Formula  Case  Theory  Remark  Estimated final outward KE of ejected Cl following a recoil of 6.208 eV [eV]
monoclinic ZrO2(-111), initially bare, with O replaced by 2 Cl at 0.8 per nm²  recoil ejection of Cl from the surface, 1.33 nm² slab at 0 K, Cl launched along the outward normal from 0.16 Å below the top atom, 2 bonds to substrate Zr  r2SCAN molecular dynamics  not checked against measurements; it probably comes clear as an ion, and the cost of making it neutral is counted  0.02